At the DFT (r2SCAN) level, Pt solute atom at the Σ3 (112) symmetric tilt grain boundary about [1-10] in fcc Rh (0.71 nm² per solute atom) (remark: not checked against measurements) shows a free surface segregation energy E_seg (bulk Rh substitutional reference, as-cleaved solute site, exothermic negative) of -0.28 eV.